* C2Cl4N3P [Cmcm], at 1.5 GPa: HSE06+D3 mean electron mass 3.05 m_e